DFT results

Al7CCl12 (space group R-3, #148), pressure: 8 GPa / PET-OMAD-S (machine-learned potential) / atomic volume 17.1 Å³/atom
Ga2Al3Sb5 (space group Cm, #8), -4.5% equibiaxial strain in (001) / GLLB-SC / computed bandgap energy 0.87 eV
GeSi2 (space group P3m1) / GFN1-xTB (tight binding) / atomic volume 22.7 Å³/atom
wurtzite InSb / GGA-PBEsol / softest optical mode frequency at q = 0 (negative if unstable) 27.86 1/cm
ZrNbRu2Si2 (space group Pm, #6), +1% equibiaxial strain in (010) / r²SCAN / density of states within about 0.4 eV of the Fermi energy 0.609 states/eV per atom / ΔE vs. the undeformed cell 2.600 meV/atom / mean biaxial stress (tension positive) 2.461 GPa
Co3Ag2Cu (space group P3m1, #156) / GGA-PBE / atomic volume 13.5 Å³/atom
Sc5InAlN7 (space group Cm, #8), -2.4% biaxial strain in (001), no Poisson relaxation / r²SCAN (remark: doubtful) / ΔE vs. the undeformed cell 23.23 meV/atom
LaAuAl (space group P6_3/mmc, #194) / GGA-PBEsol (remark: doubtful: it includes the strain energy of another functional's geometry) / formation energy per atom -0.68 eV atom⁻¹
Bi2Te3, sheet, -1% biaxial strain in its plane / HSE06@PBE / computed smallest direct gap 1.830 eV
TiSi4C5 (space group P3m1, #156) / PET-OMat-S (machine-learned potential) / formation energy per atom -0.18 eV atom⁻¹
WMoS4, 2D sheet, both in-plane lattice constants changed by -0.5% / GGA-PBE / E_vac − E_CBM 4.07 eV
BaSrTi2O6 (space group I4mm, #107), -2.4% equibiaxial strain in (001) / GGA-PBEsol / ΔE vs. the undeformed cell 14.92 meV/atom / mean biaxial stress (tension positive) -7.828 GPa
ScGa3O6 (space group Cm, #8), +3% equibiaxial strain in (001) / GFN1-xTB (tight binding) / ΔE vs. the undeformed cell 13.48 meV/atom / mean biaxial stress (tension positive) 6.712 GPa
Ba2ZrRuO6 (space group Fm-3m), -2% biaxial strain in the (001) plane / SevenNet-0 (machine-learned potential) / ΔE vs. the undeformed cell 10.56 meV/atom / mean biaxial stress (tension positive) -6.170 GPa
WMoO6 (space group Pmc2_1, #26), +1.5% equibiaxial strain in (001) / rev-vdW-DF2 / length of lattice vector a 3.796 Å / lattice constant b 3.900 Å / lattice parameter c 13.87 Å / density ρ 6.080 g/cc / nearest-neighbor distance averaged over all atoms 1.791 Å / shortest O–neighbor distance in the first coordination shell 1.679 Å
AuCuSnSb (space group P3m1, #156) / PET-MAD-S 1.6 (machine-learned potential) / bulk modulus K 84 GPa
Ba2YNbO6 (space group P4/mmm), P4/mmm order with 33% unlike pairs / WC (remark: doubtful: it includes the strain energy of another functional's geometry) / relative energy vs. Fm-3m ordering 127.5 meV/atom
Ni2AuIn3 (space group Cccm, #66), pressure: 5 GPa / GGA-PBE / density of states within about 0.4 eV of the Fermi energy 0.458 states/eV per atom
Hf3NbO8 (space group P-4m2, #115), -0.8% equibiaxial strain in (110) / r²SCAN / ΔE vs. the undeformed cell 2.101 meV/atom / mean biaxial stress (tension positive) -3.550 GPa
Hf2TiSiO8 (space group I-4m2, #119) / GGA-PBE / computed bandgap energy 3.88 eV
LiNa7O4 (space group C2/m, #12), same cell size and shape as LiAg7O4 / PBE+D4 / computed bandgap energy 0.98 eV
Hf2TiWSi8 (space group C222, #21), shear strain of +2.25% between the [001] and [100] directions / GGA-PBEsol / density of states within about 0.4 eV of the Fermi energy 0.305 states/eV per atom
CoPd (space group R-3m, #166) / GGA-PBE / length of lattice vector a 2.681 Å / lattice parameter c 25.68 Å / density ρ 10.31 g/cc / nearest-neighbor distance averaged over all atoms 2.538 Å
rock-salt InN (space group Fm-3m) / GGA-PBE / density ρ 8.198 g/cc / nearest-neighbor distance averaged over all atoms 2.354 Å / length of lattice vector a 4.708 Å / shortest interatomic distance involving In 2.354 Å [experiment: InN (P63mc): density = 6.89 g/cm³ (298 K, Archimedean displacement)]
SrHgPBr (space group Pmm2, #25), uniaxial [001] strain of +2% / PET-OMAD-S+D3(BJ) (machine-learned potential) / softest optical mode frequency at q = 0 (negative if unstable) 53.82 1/cm
AlPSe4 (space group I222, #23) / rev-vdW-DF2 / formation energy per atom -0.34 eV atom⁻¹
Eu4Au9Hg13 (space group P-6m2, #187) / PBE+U / largest single-site spin moment (m_max) 6.740 μ_B
Mg3ZnO4 (space group C2/m, #12), +0.5% equibiaxial strain in (001) / GGA-PBE (remark: without LO-TO splitting) / highest phonon wavenumber at q = 0 (without LO–TO splitting) 535 1/cm
1T-TiSe2, -2.4% equibiaxial strain in (0001) / LDA / density of states within about 0.2 eV of the Fermi energy 0.345 states/eV per atom / average Fermi velocity 4.673 10⁵ m/s / ΔE vs. the undeformed cell 10.80 meV/atom / mean biaxial stress (tension positive) -3.733 GPa
Sr2FeSb2O6 (space group I4/mmm) / PBE+U / largest single-site spin moment (m_max) 4.160 μ_B
α-Cr2O3, shear strain of +3.6% between the [11-20] and [1-100] directions / PET-OMat-S (machine-learned potential) / ΔE vs. the undeformed cell 4.230 meV/atom / tangential stress 3.704 GPa
Zr3TiO8 (space group Pm-3m, #221) / r²SCAN / formation energy per atom -3.50 eV atom⁻¹